DFT results

Q: What does HSE06 hybrid DFT give for Zn6STe5 [P3m1] (-1.5% biaxial strain in the (10-10) plane)?
A: The calculated smallest direct gap is 1.423 eV, the energy relative to the unstrained cell is 4.260 meV/atom and the mean in-plane stress, positive in tension is -1.472 GPa.

Task: estimate the DD-PBE0 result for rhombohedral RbScSSe [No. 160] (cell parameters taken from KScSSe).
Answer: calculated smallest direct gap 3.335 eV

Q: What does vdW-DF-cx give for tetragonal Li2CuPS4 [No. 121]?
A: The calculated smallest direct gap is 1.701 eV.

Task: estimate the HSE06 hybrid DFT result for rhombohedral PbMgSSe [No. 160] (under 6 GPa pressure).
Answer: calculated smallest direct gap 1.343 eV

Task: estimate the evGW0@PBEsol result for monoclinic ordered Al2Te0.5Se2.5 [No. 5].
Answer: calculated smallest direct gap 1.905 eV and median energy of the optical transitions 5.495 eV

Task: estimate the HSE06 hybrid DFT result for orthorhombic Bi3NbO7 [No. 20] (+0.8% biaxial strain parallel to (010)).
Answer: calculated smallest direct gap 3.189 eV

Task: estimate the TASK result for orthorhombic YBiO2Se [No. 63] (+1.2% biaxial strain parallel to (100)).
Answer: calculated smallest direct gap 2.979 eV

Q: What does HSE06+D3 give for monoclinic C6Cl4O2 [No. 14] (+1.5% biaxial strain parallel to (001))?
A: The calculated smallest direct gap is 2.644 eV.